La2Ru6SiGe3 (P-6m2), -2.4% biaxial strain in the (0001) plane | PET-MAD-S 1.6 (machine-learned potential) | elastic strain energy: 13.50 meV per atom | ⟨σ_∥⟩ (tension positive): -5.477 GPa
rhombohedral silver indium diselenide (No. 166), uniaxial strain ∥ [1-100]: +0.8% | PET-OMat-S (machine-learned potential) | elastic strain energy: 0.276 meV per atom | uniaxial stress (+ tensile, − compressive): 0.515 GPa
NaMgAs (P4/nmm), -0.75% biaxial strain in the (001) plane | PET-OMAD-S (machine-learned potential) | elastic strain energy: 0.589 meV per atom | ⟨σ_∥⟩ (tension positive): -0.568 GPa
orthorhombic SrFe2ZrO6 (No. 44), +1% biaxial strain in (001), no Poisson relaxation | MACE-MPA-0 (machine-learned potential) | elastic strain energy: 2.180 meV per atom | ⟨σ_∥⟩ (tension positive): 2.859 GPa
Ga3AlAs4 (Pm), -1% biaxial strain in the (001) plane | PET-MAD-S 1.6 (machine-learned potential) | elastic strain energy: 2.300 meV per atom | ⟨σ_∥⟩ (tension positive): -1.639 GPa
tetragonal PdAuPb4 (No. 97), under biaxial strain of +2.4% in the (001) plane | GGA-PBE (remark: doubtful) | elastic strain energy: 6.111 meV per atom
cubic zinc chromite (No. 227), under biaxial strain of -2.4% in the (001) plane | r2SCANh (remark: not the ground state; doubtful: it includes the strain energy of another functional's geometry) | elastic strain energy: 12.41 meV per atom
rhombohedral cobalt monoxide (No. 160), under biaxial strain of -2% in the (0001) plane | MACE-MPA-0 (machine-learned potential) (remark: doubtful) | elastic strain energy: 7.938 meV per atom | ⟨σ_∥⟩ (tension positive): -5.199 GPa
orthorhombic Te2V2O9 (No. 43), under biaxial strain of +3% in the (001) plane | GGA-PBEsol | elastic strain energy: 3.768 meV per atom | ⟨σ_∥⟩ (tension positive): 1.812 GPa
monoclinic ordered W0.5Mo0.5Se2 (No. 12), [010] axis strained by -4.5%, remaining dimensions unchanged | PBE+D3(BJ) | elastic strain energy: 27.91 meV per atom | uniaxial stress (+ tensile, − compressive): -10.57 GPa
orthorhombic InAl2P3 (No. 25), uniaxial strain ∥ [010]: +1% | MACE-MPA-0 (machine-learned potential) | elastic strain energy: 0.780 meV per atom | uniaxial stress (+ tensile, − compressive): 1.114 GPa
rhombohedral ordered Ge0.5Sn0.5C (No. 160), uniaxial strain ∥ [0001]: +1.6% | PET-OMat-S (machine-learned potential) | elastic strain energy: 3.178 meV per atom | uniaxial stress (+ tensile, − compressive): 4.271 GPa
Tl4O3, sheet, -1% biaxial strain in its plane | GGA-PBEsol | elastic strain energy: 1.511 meV per atom | average in-plane stress σ_2D (+ tensile, − compressive): -0.819 N/m
orthorhombic CsYHgSe3 (No. 63), under biaxial strain of +1% in the (001) plane | PET-OMat-S (machine-learned potential) | elastic strain energy: 0.934 meV per atom | ⟨σ_∥⟩ (tension positive): 0.455 GPa
trigonal ordered Sc0.5In0.5N (No. 156), +3.6% biaxial strain in (0001), no Poisson relaxation | DFT-LDA | elastic strain energy: 38.39 meV per atom | ⟨σ_∥⟩ (tension positive): 11.53 GPa
orthorhombic strontium hafnate (No. 74), uniaxial strain ∥ [100]: -1% | PET-MAD-S 1.6 (machine-learned potential) | elastic strain energy: 1.063 meV per atom | uniaxial stress (+ tensile, − compressive): -2.481 GPa
rhombohedral manganese(II) selenide (No. 166), under biaxial strain of +1% in the (0001) plane | HSE (remark: doubtful: it includes the strain energy of another functional's geometry) | elastic strain energy: -1.953 meV per atom
stannic oxide, two-dimensional structure, +2% in-plane uniaxial strain perpendicular to the shortest lattice vector | GGA-PBE | elastic strain energy: 4.101 meV per atom | 2D uniaxial stress σ (positive in tension): 2.304 N/m
hexagonal phosphorus tribromide (No. 173), under biaxial strain of -1% in the (0001) plane | r2SCAN+D3(BJ) | elastic strain energy: 0.263 meV per atom | ⟨σ_∥⟩ (tension positive): -0.109 GPa
orthorhombic InAl5P2As4 (No. 25), under biaxial strain of -2.4% in the (010) plane | GFN1-xTB (tight binding) | elastic strain energy: 8.929 meV per atom | ⟨σ_∥⟩ (tension positive): -2.663 GPa
M'-type yttrium tantalate, uniaxial strain ∥ [010]: -0.5% | GGA-PBE | elastic strain energy: 0.159 meV per atom | uniaxial stress (+ tensile, − compressive): -0.549 GPa
tetragonal SnSiTe (No. 129), under biaxial strain of +1.6% in the (001) plane | rev-vdW-DF2 (remark: doubtful) | elastic strain energy: 4.286 meV per atom
alpha-germanium(IV) nitride, uniaxial strain ∥ [0001]: +2% | PET-OMat-S+D3(BJ) (machine-learned potential) | elastic strain energy: 4.077 meV per atom | uniaxial stress (+ tensile, − compressive): 5.252 GPa
MoWN2 (P-6m2), +2.4% biaxial strain in the (10-10) plane, other dimensions held | GGA-PBEsol (remark: doubtful) | elastic strain energy: 31.34 meV per atom